Calculations on an O atom (bonded to 2 In and 1 Zn; to 2 In, 1 Ga and 1 Zn without the defect; 3.70 Å from the defect) at interstitial H (charge +1; as a hydroxyl; nearest metals Ga at 2.6 Å, In at 2.6 Å, Zn at 2.6 Å, Zn at 2.9 Å and Ga at 3.2 Å) in am-InGaZnO4 with HSE06 on r2SCAN geometries (remark: such values missed their lab check; a learned potential made the glass; includes a lasting rearrangement of the glass) yield an electric quadrupole coupling constant C_Q of the O-17 nucleus of 3.45 MHz.